First-principles data

ordered HgSe0.5Te0.5 (I-42m, No. 121) | MACE-MPA-0 (machine-learned potential) | total energy with respect to the P-4m2 configuration with 33% unlike-atom pairs: -1.614 meV atom⁻¹